Computed values

1. TaMoN2 in P63/mmc: r2SCAN bulk modulus 360 GPa
2. Ce2Ac2O7 in Fd-3m: r2SCAN+rVV10 bulk modulus 139 GPa
3. Na4HgTe2 in P4/mmm: r2SCAN+rVV10 bulk modulus 23 GPa
4. LiCuP2N4 in Pc: r2SCAN bulk modulus 178 GPa
5. ZrGa3 in I4/mmm: r2SCAN bulk modulus 105 GPa
6. Al2WO6 in Pbcn: r2SCAN bulk modulus 238 GPa
7. Be4PoSe3 in P3m1: r2SCAN+rVV10 bulk modulus 71 GPa
8. Nb3Sb2Te5 in Pn-3m: r2SCAN+rVV10 bulk modulus 102 GPa